Crystal & Symmetry & Case & Method & Remark & Energy of formation [eV] \\
\hline
monoclinic Cd2Sn3ZnO6 & Cm & neutral vacant cadmium site (4-fold site), 24-atom supercell, referenced to the pure elements & r2SCAN+rVV10 & - & 2.29 \\
tetragonal Sr2MgPd3Ge4 & P-4m2 & neutral magnesium-on-palladium antisite defect (5-fold site), 30-atom supercell, referenced to the pure elements & optB88-vdW & doubtful: it includes the strain energy of another functional's geometry & 1.18 \\